First-principles data

With HSE06 ΔSCF on r2SCAN+rVV10 geometries, we obtain for a Cl atom (in C2H5Cl3Ta; bonded to Ta; accepting an H bond from O; one of 3 alike) of the adsorbed product of the step O-TaCl4* + BEt3 → O-TaEtCl3* + BEt2Cl (earlier: TaCl5 binds at O-H and loses Cl as HCl) on α-cristobalite SiO2(101) surface with 4.9 single silanol groups per nm² (coverage 0.61 per nm²) (remark: its lab check passed, but had no case like this; the product may have lower forms) a core-level Cl 2p3/2 binding energy (from the vacuum level of the adsorbate-free surface, calibrated to one measured line) of 204.96 eV.